HISS predicts that interstitial H in amorphous In-Ga-Zn oxide (In:Ga:Zn = 1:4:1) (174-atom sample no. 1, Fermi level at the conduction band minimum, against ½H2) (remark: a learned potential made the glass; the activation energy is too high, to judge by measurements) has a formation energy of the most stable site plus percolation barrier for migration, charge +1 of 1.15 eV.

PBE0-D3(BJ)//ωB97X-D3(BJ) gives the gas-phase dissociative electron attachment e⁻ + GeCl(NMe2)2 → Ge(NMe2)2⁻ + Cl (remark: not checked against measurements) a reaction threshold energy from thermochemistry at 0 K of 2.22 eV.

DFT (PBEsol) predicts that a substitutional W impurity at the Si site in zinc blende Ge$_{0.5}$Si$_{0.5}$ (ordered configuration, charge state 0, spin S = 2/2) (remark: from a small supercell, whose images affect the defect strongly) has a direction-independent on-site spring constant k of tungsten of 15.8 eV/Å².

r2SCAN+rVV10 predicts that the reaction N2(g) → N2* (addition to dangling bonds; one N atom bonds to each site) at two neighbouring top atoms (bare Si and bare Si) on otherwise H-covered 4H-SiC(0001) (0.98 nm² cell) has a length of the shorter of the two newly formed N–Si bonds in the product of 1.96 angstrom and a newly formed N-Si bond length in the product (longer of two) of 1.96 angstrom.

CCSD(T)//PBE0-D3(BJ) predicts that the gas-phase reaction Ga(NEt2)3 + HF → GaF(NEt2)2 + HNEt2 (remark: not checked against measurements) has a ΔH$_{rxn}$ at 298 K of -57.4 kJ/mol.

RPBE//rev-vdW-DF2 predicts that an adlayer of cod on Al-terminated θ-CuAl2(001) (1.83 nm² cell, cod: 1,5-cyclooctadiene) (remark: not checked against measurements) has an E$_{ads}$ per adsorbate at 0.5 nm⁻² (average, negative = bound) of -0.26 eV, an E$_{ads}$ per adsorbate at 1.1 nm⁻² (average, negative = bound) of -0.25 eV, an E$_{ads}$ per adsorbate at 1.6 nm⁻² (average, negative = bound) of -0.15 eV, an E$_{ads}$ per adsorbate at 2.2 nm⁻² (average, negative = bound) of -0.17 eV, an E$_{ads}$ per adsorbate at 2.7 nm⁻² (average, negative = bound) of 0.03 eV and an E$_{ads}$ per adsorbate at 3.3 nm⁻² (average, negative = bound) of 0.38 eV.

r2SCAN meta-GGA predicts that an O atom (bonded to 4 Ga; 3.62 Å from the defect) at interstitial H (charge -1; as H on metal; nearest metals Ga at 1.6 Å, Ga at 2.8 Å, Ga at 2.9 Å, Ga at 3.0 Å and Ga at 3.2 Å) in glassy Ga$_{2}$O$_{3}$ (remark: not checked against measurements; a learned potential made the glass; usually not the lowest form at this charge; without the cell's charged background, about 0.2 eV higher per unit of positive charge; with the core hole its sign may differ) has an initial-state O 1s core-level binding energy shift relative to the O average in the defect-free film of 0.05 eV and an initial-state chemical shift of the O 1s XPS binding energy from the same atom's defect-free value of -0.26 eV.

r2SCAN+rVV10 gives the etch step (*O)3SiH + H2O(g) → (*O)3Si(OH) + H2(g) (H2O replacing H) on α-cristobalite SiO2(101) with 4.9 Si-H per nm² (in-plane cell area of 1.63 nm²) (remark: charges from the smooth valence density) a QTAIM charge of the reacting Si atom in the transition state of 3.20 e and a QTAIM charge of the reacting O atom in the transition state of -1.37 e.

PBEsol on r2SCAN+rVV10 geometries gives (001)-oriented polar orthorhombic Hf$_{0.5}$Zr$_{0.5}$O$_{2}$ (space group Pca2_1) between short-circuited (0001)-oriented ruthenium electrodes (hcp ruthenium strained onto a cation-ordered film of 8 cation planes, sharp-interface monodomain model, polarization relative to the cubic CaF₂-type structure) (remark: the same calculation in HSE06 missed its lab check; the electrode is strained by up to 5.9%) an electron Schottky barrier height with polarization pointing away from the interface of 1.86 eV, an n-type Schottky barrier with polarisation pointing towards the interface of 2.04 eV, a Schottky barrier for holes Φ$_{Bp}$ (P away from the contact) of 2.19 eV and a p-type Schottky barrier with polarisation pointing towards the interface of 2.01 eV.

r2SCAN meta-GGA predicts that Ni diffusion along the Σ7 (321)[-111] symmetric tilt grain boundary in bcc W (remark: this method missed its lab check) has an E$_{m}$^[$\bar{1}$11] (Ni interstitial/interstitialcy) of 0.46 eV and an E$_{m}$^[1$\bar{4}$5] (Ni interstitial/interstitialcy) of 3.94 eV.

r2SCAN on r2SCAN+rVV10 geometries predicts that a surface Al atom (bonded to 2 F and O, and to F of the adsorbate; 0.1 Å above the adsorbate-free surface's top heavy atom) beside reacted SiF4 (split into F3Si (on Al, F and O) and F (on Al)) on amorphous Al2O3 with 7.2 F per nm² (coverage 0.90 per nm²) (remark: one small patch, and a learned potential made the glass; the surface is metastable, as it has a lower form; other products may be lower) has a net Bader charge of the aluminum atom in the ground state of 2.51 e and an Al Bader charge (core-hole state, incl. hole charge) of 3.05 e.

LAK on r2SCAN geometries gives an O atom (bonded to 1 In, 1 Ga and 2 Zn; 2.62 Å from the defect) at interstitial H (charge -1; as H on metal; nearest metals Zn at 1.6 Å, Zn at 1.7 Å, Zn at 2.9 Å, Ga at 3.2 Å and In at 3.5 Å) in amorphous 1:1:4 indium-gallium-zinc oxide (remark: such values missed their lab check; a learned potential made the glass; usually not the lowest form at this charge; includes a lasting rearrangement of the glass; the sign means little, as η is near 1) a ¹⁷O quadrupolar coupling constant C_Q of -2.54 MHz.